First-principles data

* tetragonal Ga2 O6 Sr3 in I4/mmm: HSE06 smallest HSE06 direct gap between the first and second conduction bands near the band edge (up to 5 eV) 1.54 eV
* orthorhombic Ba4 Lu6 O13 in Iba2: HSE06 smallest HSE06 direct gap between the first and second conduction bands near the band edge (up to 5 eV) 0.98 eV
* In6WO12 in R-3: HSE06 smallest HSE06 direct gap between the first and second conduction bands near the band edge (up to 5 eV) 0.85 eV
* monoclinic strontium dialuminate (SrAl4O7) in C2/c: HSE06 smallest HSE06 direct gap between the first and second conduction bands near the band edge (up to 5 eV) 2.46 eV
* YAP (yttrium orthoaluminate): HSE06 smallest HSE06 direct gap between the first and second conduction bands near the band edge (up to 5 eV) 0.14 eV
* monoclinic Ga2 O7 Si2 in P21/c: HSE06 smallest HSE06 direct gap between the first and second conduction bands near the band edge (up to 5 eV) 1.89 eV
* scheelite-type BaWO4 in I41/a: HSE06 smallest HSE06 direct gap between the first and second conduction bands near the band edge (up to 5 eV) 0.00 eV
* monoclinic In5 Lu6 O18 Sb1 in Cm, carriers: both: HSE06 smallest HSE06 direct gap between the first and second conduction bands near the band edge (up to 5 eV) 1.20 eV, hole mass m_h along the lowest-mass direction with the HSE06 hybrid functional 2.49 m0, assured hole density-of-states effective mass (HSE06) 5.16 m0, valence band complexity factor N_v*K* from HSE06 1.1, assured hole Fermi surface complexity factor (HSE06) 1.1, smallest HSE06 direct gap between the top two valence bands near the band edge 1.60 eV
* HfGe2O6 in C2/c: HSE06 smallest HSE06 direct gap between the first and second conduction bands near the band edge (up to 5 eV) 1.59 eV
* orthorhombic beryllium silicon nitride in Pna21: HSE06 smallest HSE06 direct gap between the first and second conduction bands near the band edge (up to 5 eV) 0.27 eV
* monoclinic La1 O9 V3 in P21/m: HSE06 smallest HSE06 direct gap between the first and second conduction bands near the band edge (up to 5 eV) 0.04 eV
* pre-perovskite PTO: HSE06 smallest HSE06 direct gap between the first and second conduction bands near the band edge (up to 5 eV) 0.20 eV